crystal; space group; system; method; ionization potential [eV]
(11-20) CdHg2Te3 surface; P3m1; 4.6 Å thick film; DFT (r2SCAN); 5.34